| Crystal | Symmetry | Case | Functional | Squared amplitude of the normalized mass-weighted eigenvector on a C atom 1.38 Å from the defect N | Normalised kinetic energy distribution (KED) weight of the Si atom contributing more to the mode out of 2 nearby | Fractional contribution of a nearby silicon atom to the kinetic energy of the mode (lesser of 2 such contributions) | Fraction of the mode's kinetic energy localized on the defect's N atom |
|---|---|---|---|---|---|---|---|
| 4H-SiC | P63mc, No. 186 | nitrogen interstitial (N_i), 4H polytype, charge 0, Cs symmetry, local vibrational mode: the 2nd highest of 4, mostly of atoms other than the defect's N | r2SCAN meta-GGA | 0.75 | 0.10 | 0.10 | 0.02 |